{"compound": "CuAgHgGeS4", "space_group": "I-4", "method": "MS2", "energy of mixing from Cu2HgGeS4 and Ag2HgGeS4 in the I-42m structure [meV/atom]": 0.760}